Simulation summary

compound, space group, case, functional, result
Cd2 Hg1 S2 Se1, No. 36, "(100) face, slab thickness = 6.3 Å", r2SCAN meta-GGA, calculated minimum direct band gap 1.861 eV
PtCoGe, P3m1, "(11-20) surface, 8.1 Å film", DFT (PBEsol), surface energy γ 1.6 J m⁻²